First-principles data

| Crystal | Space group | Case | Functional | Remark | Result |
|---|---|---|---|---|---|
| ScAlCO | P63mc | electrons | HSE06 with spin–orbit coupling | - | largest ratio of power factor to scattering time at room temperature 21 ×10¹⁰ W/(m K² s); largest ratio of power factor to scattering time at 600 K 64 ×10¹⁰ W/(m K² s); largest ratio of power factor to scattering time at 900 K 100 ×10¹⁰ W/(m K² s) |
| Tl3TaS4 | I-43m | mobile electrons | HSE06 with spin–orbit coupling | - | (PF/τ)_max (300 K, abs(S) ≥ 100 μV/K) 4.1 ×10¹⁰ W/(m K² s); (PF/τ)_max (600 K, abs(S) ≥ 100 μV/K) 17 ×10¹⁰ W/(m K² s) |
| Cu2GaAlTe4 | I-4 | hole carriers | r2SCAN with spin–orbit coupling | The undoped crystal's own electrons and holes change the coefficient by 10 μV/K or more up to 10¹⁸ per cm³ at 900 K, and the second set's often at heavier doping and lower temperature too. Those values hang on the gap, and on giving electrons and holes the same relaxation time. r2SCAN usually makes a gap too narrow. HSE06 gives these bands a gap of 1.39 eV | largest ratio of power factor to scattering time at room temperature 5.5 ×10¹⁰ W/(m K² s); largest ratio of power factor to scattering time at 600 K 20 ×10¹⁰ W/(m K² s); largest ratio of power factor to scattering time at 900 K 40 ×10¹⁰ W/(m K² s) |
| MgZnO2 | P3m1 | hole carriers | r2SCAN with spin–orbit coupling | - | largest ratio of power factor to scattering time at room temperature 19 ×10¹⁰ W/(m K² s); largest ratio of power factor to scattering time at 600 K 39 ×10¹⁰ W/(m K² s); largest ratio of power factor to scattering time at 900 K 55 ×10¹⁰ W/(m K² s) |
| BaMg(SO4)2 | R-3 | mobile electrons | HSE06 with spin–orbit coupling | - | largest ratio of power factor to scattering time at room temperature 6.4 ×10¹⁰ W/(m K² s); largest ratio of power factor to scattering time at 600 K 14 ×10¹⁰ W/(m K² s); largest ratio of power factor to scattering time at 900 K 22 ×10¹⁰ W/(m K² s) |
| Sn(PO4)F | Pnma | holes | HSE06 with spin–orbit coupling | - | largest ratio of power factor to scattering time at room temperature 15 ×10¹⁰ W/(m K² s); largest ratio of power factor to scattering time at 600 K 18 ×10¹⁰ W/(m K² s); largest ratio of power factor to scattering time at 900 K 17 ×10¹⁰ W/(m K² s) |
| Mg2HgZnSe4 | I-42m | hole carriers | HSE06 with spin–orbit coupling | - | largest ratio of power factor to scattering time at room temperature 8.1 ×10¹⁰ W/(m K² s); largest ratio of power factor to scattering time at 600 K 27 ×10¹⁰ W/(m K² s); largest ratio of power factor to scattering time at 900 K 48 ×10¹⁰ W/(m K² s) |
| SmBi2O4I | P4/mmm | electrons | r2SCAN with spin–orbit coupling | - | largest ratio of power factor to scattering time at room temperature 2.3 ×10¹⁰ W/(m K² s); largest ratio of power factor to scattering time at 600 K 6.0 ×10¹⁰ W/(m K² s); largest ratio of power factor to scattering time at 900 K 9.7 ×10¹⁰ W/(m K² s) |
| Ag2GeSiTe4 | Fmm2 | hole carriers | r2SCAN with spin–orbit coupling | The undoped crystal's own electrons and holes change the coefficient by 10 μV/K or more up to 10¹⁸ per cm³ at 300 K, up to 10¹⁹ at 600 K and up to 10²⁰ at 900 K, and the second set's often at heavier doping and lower temperature too. Those values, of which some even have their sign reversed, hang on the gap, and on giving electrons and holes the same relaxation time. r2SCAN usually makes a gap too narrow. HSE06 gives these bands a gap of 0.41 eV | largest ratio of power factor to scattering time at room temperature 8.4 ×10¹⁰ W/(m K² s); largest ratio of power factor to scattering time at 600 K 28 ×10¹⁰ W/(m K² s); largest ratio of power factor to scattering time at 900 K 49 ×10¹⁰ W/(m K² s) |
| Bi6Ti3TeO18 | P1 | electrons | r2SCAN with spin–orbit coupling | - | largest ratio of power factor to scattering time at room temperature 7.3 ×10¹⁰ W/(m K² s); largest ratio of power factor to scattering time at 600 K 16 ×10¹⁰ W/(m K² s); largest ratio of power factor to scattering time at 900 K 20 ×10¹⁰ W/(m K² s) |
| AgAlTeS | Cc | mobile electrons | HSE06 with spin–orbit coupling | - | largest ratio of power factor to scattering time at room temperature 1.7 ×10¹⁰ W/(m K² s); largest ratio of power factor to scattering time at 600 K 5.9 ×10¹⁰ W/(m K² s); largest ratio of power factor to scattering time at 900 K 16 ×10¹⁰ W/(m K² s) |
| KZn(CO3)F | P-6c2 | mobile electrons | r2SCAN with spin–orbit coupling | - | largest ratio of power factor to scattering time at room temperature 3.2 ×10¹⁰ W/(m K² s); largest ratio of power factor to scattering time at 600 K 8.9 ×10¹⁰ W/(m K² s); largest ratio of power factor to scattering time at 900 K 16 ×10¹⁰ W/(m K² s) |